Simulation summary

## LaNi4Si2 [I4/mcm], (101) surface, 7.7 Å film
DFT-LDA results
vacuum work function: 3.77 eV